Calculated properties

Crystal; System; Functional; Remark; Result
low-cristobalite SiO2(101) (single-silanol coverage: 4.9 nm⁻²); "band of the rock of CH3 bonded to N (mixed with the antisymmetric deformation of CH3 bonded to N; the highest in wavenumber of 3 such; 3 modes per cell) at the reacting site after the step Ge-O-H* + Hf(NMe2)4 → Ge-O-Hf(NMe2)3* + HNMe2 (earlier: GeCl4 binds at O-H and loses Cl as HCl, then H2O replaces the grafted group's Cl with OH, releasing HCl (three times)), in-plane cell area of 1.6 nm²"; DFT-PBEsol; "not checked against measurements; the product may have lower forms"; infrared intensity (per cell, field normal to the surface) 15 km/mol
Ru(0001) with 0.25 ML of O in hcp hollows, (2×2); band of the umbrella of CH3 bonded to Al (one mode per cell) at the reacting site after the step AlMe3 → AlMe2* + Me*, in-plane cell area of 1.0 nm²; rev-vdW-DF2; "not checked against measurements; the product may have lower forms"; infrared intensity (per cell, field normal to the surface) 2.4 km/mol
adsorbate-free Si(001)-(2x1); "band of the scissor of GeH2 bonded to C and Si (mixed with the rock of CH3 bonded to Ge; one mode per cell) at the reacting site after the step GeH3CH3(g) → GeH2CH3* + H* (at the two atoms of one dimer (bare Si and bare Si)), in-plane cell area of 2.4 nm²"; DFT-PBEsol; "not checked against measurements; the product may have lower forms; rough, from few k-points"; infrared intensity (per cell, summed over both in-plane directions) 59 km/mol
clean Mo(110) surface; "band of the skeletal bend at C bonded to three C and Ru (mixed with the rock of CH3 bonded to C; the highest in wavenumber of 3 such; one mode per cell) at the reacting site after the step Ru(dmbd)(CO)3 → Ru(dmbd)(CO)2* + CO* (dmbd = 2,3-dimethylbutadiene), in-plane cell area of 1.1 nm²"; DFT-PBEsol; "not checked against measurements; the product may have lower forms"; infrared intensity (per cell, field normal to the surface) 0.0 km/mol
hydroxylated monoclinic HfO2(-111), with 2.3 terminal OH and 2.3 bridging OH per nm²; "band of the symmetric S-O stretch of O bonded to Hf and S (mixed with the skeletal bend at S bonded to C and three O; one mode per cell) at the reacting site after the step OH* + MeSO3H → O3SMe* + H2O, 1.3 nm² cell"; DFT-PBEsol; "not checked against measurements; the product may have lower forms"; infrared intensity (per cell, field normal to the surface) 180 km/mol
InGaZnO4 (amorphous, surface OH: 6.9 nm⁻²); band of the O-H stretch of OH bonded to Ga and In (one mode per cell) at the reacting site before the step O-H* + TiCl4 → O-TiCl3* + HCl, in-plane cell area of 1.2 nm²; DFT-PBEsol; "not checked against measurements; one small patch, and a learned potential made the glass; rough, from few k-points"; infrared intensity (per cell, summed over both in-plane directions) 37 km/mol
β-Si3N4(0001) surface terminated with 6.0 NH2 and 6.0 NH per nm²; "band of the rock of CH3 bonded to C (mixed with the rock of CH2 bonded to C and N; the lower in wavenumber of 2 such; 2 modes per cell) at the reacting site after the step N-H* + Hf(NEtMe)4 → N-Hf(NEtMe)3* + HNEtMe, in-plane cell area of 1.5 nm²"; rev-vdW-DF2; "not checked against measurements; the product may have lower forms"; infrared intensity (per cell, field normal to the surface) 26 km/mol
hydroxylated α-Al2O3(0001) slab bearing 15.3 bridging OH per square nanometer of surface; band of the O-H stretch of hydrogen-bonded OH bonded to two Al (2 modes per cell) at the reacting site before the step O-H* + (O)2HfCl2* → (O)3HfCl* + HCl (earlier: HfCl4 binds at O-H and loses Cl as HCl, then the grafted group loses Cl as HCl to another O-H), in-plane cell area of 1.4 nm²; rev-vdW-DF2; not checked against measurements; infrared intensity (per cell, field normal to the surface) 99 km/mol
Ta2O5 (amorphous, surface OH: 4.7 nm⁻²); "band of the Ta-O stretch of OH bonded to Ta (the lower in wavenumber of 2 such; one mode per cell), in-plane cell area of 1.3 nm²"; DFT-PBEsol; "not checked against measurements; one small patch, and a learned potential made the glass; less sure, as it couples to atoms that were held"; infrared intensity (per cell, field normal to the surface) 22 km/mol